Computed values

Within HSE, Rb2NbSeCl5 (I4mm, #107) is found to have a computed energy band gap of 2.56 eV.
ordered In0.5Ga0.5S (I4/mcm, #140) was studied in HSE, where its computed energy band gap equals 0.52 eV.
Within r2SCAN+SOC, ordered KAuSe1.5S0.5 (Amm2, #38) (constrained to the Rb2Au2Se3S lattice) is found to have a computed energy band gap of 1.11 eV.
Y2AlN3 (Immm, #71) ((010) biaxial strain, ε = +1.6%) was studied in HSE, where its computed energy band gap equals 1.59 eV.
Within r²SCAN, MoB (I41/amd) (+1.5% shear strain between [110] and [001]) is found to have a computed energy band gap of 0.00 eV. When unstrained MoB (α, I41/amd) is measured, the band gap is 0 eV (metallic, no gap).
VPbO2 (R-3m) (+3% uniaxial strain along [1-100]) was studied in r2SCAN+SOC, where its computed energy band gap equals 0.00 eV.
Ti6Ga2N (P-3m1, #164) was studied in WC, where its computed energy band gap equals 0.00 eV.
zinc hexafluorostannate (R-3, #148) ((0001) biaxial strain, ε = -3%) was studied in DD-RSH-CAM, where its computed energy band gap equals 10.70 eV.
YAg2Si2 (I4/mmm) was studied in HISS, where its computed energy band gap equals 0.00 eV.
Ca4Zr3PbO12 (Im-3m, #229) was studied in r2SCANh, where its computed energy band gap equals 4.36 eV.
Within MS1, VRu3B (Pm-3m, #221) is found to have a computed energy band gap of 0.00 eV.
YGaN2 (I-42d, #122) was studied in HSE12, where its computed energy band gap equals 3.92 eV.